Simulation summary

1. ZnCu3NiCo3 (No. 187), under 2 GPa: PW91 calculated band gap Eg 0.00 eV
2. ZnMg3O4 (No. 74): PBE calculated band gap Eg 2.37 eV
3. TiZrPb2O6 (No. 123): r2SCANh calculated band gap Eg 2.69 eV
4. MgAlCH (P4/mmm), +1.5% uniaxial strain along [110]: PBE+D3 calculated band gap Eg 0.00 eV